{"compound": "Sr₂FeTaO₆", "space_group": "P2₁/c", "system": "(010) facet, film 8.4 angstroms in thickness", "method": "DFT-r2SCAN", "remark": "not the ground state", "ionization energy [eV]": 5.27}
{"compound": "ordered InTe₀.₅Se₀.₅", "space_group": "P-3m1", "system": "ultrathin sheet, 1-layer", "method": "HSE06+D3", "remark": "doubtful", "ionization energy [eV]": 5.87}
{"compound": "CdAt₂", "space_group": "R-3m", "system": "ultrathin sheet, 1-layer", "method": "LAK", "ionization energy [eV]": 5.91}
{"compound": "SrYSe₂F", "space_group": "P4/nmm", "system": "(100) facet, film 4.1 angstroms in thickness", "method": "HISS", "ionization energy [eV]": 5.97}
{"compound": "CuBSSe", "space_group": "Cc", "system": "(010) facet, film 14.4 angstroms in thickness", "method": "BEEF-vdW", "ionization energy [eV]": 5.42}
{"compound": "HgGeSe", "space_group": "Pmn2₁", "system": "(110) facet, film 6.6 angstroms in thickness", "method": "DFT-HSE06", "ionization energy [eV]": 4.76}
{"compound": "Si", "space_group": "C2/m", "system": "(001) facet, hydrogen-terminated film, 12.5 Å thick", "method": "DFT (LDA)", "ionization energy [eV]": 4.51}
{"compound": "CoCl3", "space_group": "R-3", "system": "sheet, 2 layers", "method": "r²SCAN+rVV10", "ionization energy [eV]": 7.15}
{"compound": "K3Sb2", "space_group": "C2/c", "system": "(110) surface, 6.4 Å film", "method": "sX-LDA", "remark": "doubtful: this k-mesh is coarse for a metal", "ionization energy [eV]": 1.92}
{"compound": "VN", "space_group": "I4₁md", "system": "(110) facet, film 6.6 angstroms in thickness", "method": "DFT-HSE06", "ionization energy [eV]": 3.44}
{"compound": "SnTeS₄", "space_group": "P2/m", "system": "ultrathin sheet, 1-layer", "method": "rVV10", "ionization energy [eV]": 6.23}
{"compound": "Y₂ScIn₃Se₆", "space_group": "C2/m", "system": "(010) facet, film 12.0 angstroms in thickness", "method": "DFT (LDA)", "ionization energy [eV]": 4.17}
{"compound": "BaCrO₄", "space_group": "Pnma", "system": "(100) facet, film 13.5 angstroms in thickness", "method": "r²SCAN+rVV10+SOC", "ionization energy [eV]": 5.93}
{"compound": "InAlTe₃", "space_group": "P2₁/c", "system": "(001) facet, film 11.1 angstroms in thickness", "method": "mBEEF", "ionization energy [eV]": 5.66}
{"compound": "CdHgSSe", "space_group": "Pmn2₁", "system": "(100) facet, film 8.5 angstroms in thickness", "method": "DFT-HSE06", "ionization energy [eV]": 6.30}
{"compound": "PoGa₂Se₄", "space_group": "I4/m", "system": "(100) facet, film 11.3 angstroms in thickness", "method": "DFT-r2SCAN", "ionization energy [eV]": 5.84}
{"compound": "Sc₄N₂Se₃", "space_group": "C2/m", "system": "(010) facet, film 5.5 angstroms in thickness", "method": "DFT-PBEsol", "ionization energy [eV]": 4.26}
{"compound": "GaAl₂P₃", "space_group": "Cmc2₁", "system": "(110) facet, film 7.6 angstroms in thickness", "method": "DFT-r2SCAN", "ionization energy [eV]": 5.96}
{"compound": "NaAlSe₂", "space_group": "I4/mcm", "system": "(100) facet, film 11.3 angstroms in thickness", "method": "r²SCAN+D3(BJ)-ATM", "ionization energy [eV]": 6.39}
{"compound": "YAlN₂", "space_group": "Pna2₁", "system": "(010) facet, film 3.5 angstroms in thickness", "method": "optB88-vdW", "ionization energy [eV]": 3.80}
{"compound": "V₂MnBr₆", "space_group": "C2/m", "system": "ultrathin sheet, 2-layer", "method": "SOGGA", "remark": "not the ground state", "ionization energy [eV]": 4.45}
{"compound": "ordered Sn₀.₅Ge₀.₅Se", "space_group": "P2₁/m", "system": "ultrathin sheet, 2-layer", "method": "HISS", "ionization energy [eV]": 5.13}
{"compound": "Sc₂S₃", "system": "Se(S) (3-fold site) in a sheet, 1 in every 21 substituted", "method": "HSEsol", "ionization energy [eV]": 7.72}
{"compound": "K₂NaRhF₆", "space_group": "Fm-3m", "system": "(110) facet, film 5.9 angstroms in thickness", "method": "DFT-PBEsol", "ionization energy [eV]": 4.78}